Calculated properties

With DD-r2SCANH with spin-orbit coupling, we obtain for TaOI2 (space group C2/m, monoclinic) a bandgap difference (lowest direct − fundamental, DD-r2SCANH) of 0.15 eV. With the study of a defect (r2SCAN+rVV10, against HSE06's band edges, with one trapped carrier's self-interaction removed), we obtain for a copper-for-cadmium substitution in Cd3BeSe4 (space group P-43m, cubic) a ΔHf of the defect at EF = E_VBM + Eg/2 in its most favorable growth limit of 0.09 eV. Calculations on the fluorine interstitial in 8H-carborundum with the study of a defect in DD-RSH-CAM (with r2SCAN's lattice and size correction) yield a donor ionisation energy EC − ED calculated with DD-RSH-CAM of 1.79 eV, a DD-RSH-CAM acceptor ionisation energy of the defect, measured from the valence band edge of 1.10 eV and a depth of the deepest CTL from the closest band edge (DD-RSH-CAM functional) of 1.10 eV. With r2SCAN+rVV10, we obtain for Cu2ZnSiSe3S (space group Cm) a magnetization M of 0.00 μB per atom. Calculations on Ca3V2O7 (space group Cmc21) with r2SCAN+U, with HSE06's ε∞ yield a static relative permittivity of 30.7. Calculations on MnIr8As23 (space group Pm, monoclinic) with DFT-r2SCAN yield a modulus of elasticity in shear of 85 GPa and a Young's modulus of 211 GPa. Calculations on LiAcN (space group P4/nmm, tetragonal) with DFT-r2SCAN yield an average volume per atom of 21.2 A^3/atom. Calculations on the hydrogen interstitial in Na3TcN3 (space group P21/c, monoclinic) with the study of a defect (r2SCAN, against HSE06's band edges) yield a formation energy of H_i⁺ at the VBM of -0.24 eV and a ΔHf of the defect at EF = E_VBM + Eg/2 in its most favorable growth limit of 0.94 eV.